First-principles data

With r2SCAN+rVV10, we obtain for polar o-ZrO2 with 6.25% of the cations replaced by Ce ((001) epitaxial film, +1% biaxial strain, alloy modeled by one Zr30Ce2O64 SQS) a mean BEC of Ce of 5.53 e, a mean BEC of Zr of 5.40 e and a mean BEC of O of -2.71 e.

Calculations on electron-impact cracking of SiF3(OSiH3) gas to SiF2(OSiH3)⁺ + F + 2e⁻ with B2GP-PLYP-D3(BJ)//ωB97X-D3(BJ) (remark: not checked against measurements) yield a thermodynamic energy threshold E_thr at 0 K of 14.81 eV.

With ωB97M-V//ωB97X-D3(BJ), we obtain for gaseous Mo(PF3)3⁺ (doublet, cation of: tris(trifluorophosphine)molybdenum) an electronic energy difference E(quartet) − E(doublet) of 0.20 eV.

With RPBE//rev-vdW-DF2, we obtain for *CH3C(O)CHCCHC → *CH2C(O)CHCCHC + *H over Ir(111) (remark: not checked against measurements) a ΔE_rxn (species adsorbed separately) of 0.20 eV.

Calculations on the gas-phase reaction InMe2(NHtBu) → InMe2 + NHtBu with PBE0-D3(BJ) (remark: not checked against measurements) yield a BDE at 298 K of 280.1 kJ/mol and a molar reaction entropy Δ_rS_m at 298 K and 1 bar of 193 J/(mol K).

With LAK ΔSCF on r2SCAN geometries, we obtain for the O atom (of those within 4 Å) whose 1s level changes most at interstitial H (charge -1) in Ga-Zn-O in the amorphous phase (Ga:Zn at. ratio 1:1) (remark: not checked against measurements; a learned potential made the glass; some sites include a lasting rearrangement of the glass; most sites probably have a lower form) a 1-standard-deviation spread of the O 1s XPS chemical shift over 8 sites of 0.38 eV.

With harmonic transition-state theory on r2SCAN+rVV10//rev-vdW-DF2, we obtain for the reaction SiN* → N* + Si* on Si-terminated MnP-type RhSi(011) (axes b < a < c) (remark: the same calculation in rev-vdW-DF2 missed its lab check on barriers) a log₁₀ of the forward rate constant kf (s⁻¹) at 200 °C of -2.6, a log₁₀ of the forward rate constant kf (s⁻¹) at 300 °C of 0.1, a log₁₀ of the forward rate constant kf (s⁻¹) at 400 °C of 2.1 and a log10 of the reverse reaction rate per site in s⁻¹ at unit coverages and 300 °C of 7.9.

With rev-vdW-DF2, we obtain for the reaction Al(CH2CHCH2)(C2H5)* → Al(C2H5)* + CH2CHCH2* on Al/Ir-terminated IrAl(110) (remark: this method puts whole depositions too far uphill) a ΔE_rxn (species adsorbed separately) of -0.51 eV.